At the DFT-r2SCAN level, rhombohedral SrMo<sub>2</sub>(PO<sub>4</sub>)<sub>3</sub> (R-3c) shows a magnetic moment at the Mo site of 1.39 μB.